Heusler MgNi2In(331) surface, no spin by r²SCAN -> specific surface energy 1.4 J m⁻²
thortveitite-type In2Ge2O7 (C2/m), (111) surface by r²SCAN -> specific surface energy 1.1 J m⁻²
Gd1 Sn2 (#63) by r²SCAN -> V/N 27 Å^3/atom
Na1 O8 Ta3 (#72) by r²SCAN -> energy of the self-trapped hole level above the valence band maximum 1.79 eV, self-trapping energy E_ST of a hole 0.47 eV, O-site self-trapped hole (STH) level above the valence band edge 1.79 eV